Ru2NiAg (#166) by DFT-LDA (remark: doubtful: it includes the strain energy of another functional's geometry) → energy of formation 0.37 eV per atom